[DFT-PBEsol] monoclinic HfGe2Si3N8 [Pm, No. 6]: me* = 0.40 m0
[DFT-PBEsol] trigonal Li3AcAs2 [P-3m1, No. 164]: me* = 0.25 m0
[DFT-PBEsol] tetragonal Tl2TeCl4Br2 [I4/mmm, No. 139]: me* = 0.44 m0
[MGGAC] monoclinic MgMnCl4 [P2/m, No. 10] (remark: doubtful): me* = 2.06 m0
[DFT-r2SCAN] K2TlNbO4 [I-42m] (remark: doubtful): me* = 1.10 m0
[GAM] rhombohedral MgBe2Zn2S5 [R3m, No. 160], -3% biaxial strain in the (10-10) plane (remark: doubtful): me* = 0.31 m0
[DFT-r2SCAN] monoclinic Sr2MoO5 [C2, No. 5] (remark: doubtful): me* = 6.33 m0
[DFT-r2SCAN] monoclinic Mg2HfZrN4 [P2/m, No. 10] (remark: doubtful): me* = 0.37 m0
[DFT-PBEsol] NaCdCl3 [R-3], on the lattice of NaCdBr3: me* = 0.42 m0
[DFT-r2SCAN] orthorhombic ScAl4N5 [Immm, No. 71], -2.4% biaxial strain in the (001) plane: me* = 0.51 m0
[DFT-PBEsol] Ta2SnO6 [C2/c], -3% biaxial strain in the (010) plane (remark: doubtful): me* = 1.40 m0
[PBEsol+SOC] tetragonal CsNaMg2P2 [P4mm, No. 99]: me* = 0.19 m0
[DFT-r2SCAN] monoclinic Sr2MnN2O8 [C2/m, No. 12]: me* = 1.27 m0
[rVV10] monoclinic C2H8MgN2O4S2 [P2_1/c, No. 14], at 2 GPa: me* = 0.76 m0
[DFT (LDA)] trigonal Mg4Zn4Se7Te [P3m1, No. 156]: me* = 0.12 m0
[mBJ] Pb2ZrTiO6 [P4/mmm] (remark: doubtful): me* = 1.01 m0
[r²SCAN+D3(BJ)-ATM] orthorhombic C3H7NO2Se [P2_12_12_1, No. 19]: me* = 1.94 m0
[mBJ] orthorhombic SnGeO4 [Cmmm, No. 65]: me* = 0.29 m0
[GFN1-xTB (tight binding)] monoclinic Si2C3 [C2/m, No. 12]: me* = 0.77 m0
[DFT-PBEsol] Y3TaO7 [Cmcm], +6.75% shear strain between [001] and [100]: me* = 0.92 m0
[r²SCAN+D3(BJ)] monoclinic C4H11NO2 [P2_1/c, No. 14], at 3 GPa: me* = 1.20 m0
[PBEsol+D3(BJ)] monoclinic C18H10Br2N2 [P2_1/c, No. 14] (remark: doubtful): me* = 4.18 m0
[OFR2] orthorhombic KTlCdSnTe4 [I222, No. 23] (remark: doubtful): me* = 0.30 m0
[mBJ] cubic Ca3WO6 [Fm-3m, No. 225], at 3 GPa (remark: doubtful): me* = 1.14 m0
[DFT-r2SCAN] orthorhombic Cu2MnI4 [Fmm2, No. 42] (remark: doubtful): me* = 2.38 m0
[DFT-r2SCAN] orthorhombic BeHg2Te3 [Cmc2_1, No. 36]: me* = 0.07 m0
[DFT-r2SCAN] tetragonal Ga8P7Sb [I-42m, No. 121], +1.6% biaxial strain in the (001) plane, other dimensions held: me* = 0.14 m0
[TM] rhombohedral Cu2TeBr6 [R-3, No. 148]: me* = 0.58 m0
[DFT-r2SCAN] triclinic C14H14N4O4 [P-1, No. 2], +1.5% biaxial strain in the (100) plane (remark: doubtful): me* = 4.69 m0
[r²SCAN+rVV10] triclinic C18H8B2N4O4 [P-1, No. 2] (remark: doubtful): me* = 2.38 m0
[r²SCAN+D3(BJ)] trigonal Ga5Al3TeSe7 [P3m1, No. 156], -2.25% biaxial strain in the (0001) plane (remark: doubtful): me* = 0.57 m0
[vdW-DF2] hexagonal CsZnP [P-6m2, No. 187], -2.4% uniaxial strain along [1-100], other dimensions held: me* = 0.10 m0